DFT results

1. slab model of the monoclinic ZrO$_{2}$ ($\bar{1}$11) surface (P21/c, free-standing, 8 cation layers), bare surfaces: r2SCAN+rVV10 (remark: not checked against measurements) separation of cation layers 1 and 2 (layer 1 outermost, mean of the two faces) 3.175 Å, separation of cation layers 2 and 3 (layer 1 outermost, mean of the two faces) 3.164 Å, separation of cation layers 3 and 4 (layer 1 outermost, mean of the two faces) 3.165 Å, separation of cation layers 4 and 5 (layer 1 outermost, mean of the two faces) 3.164 Å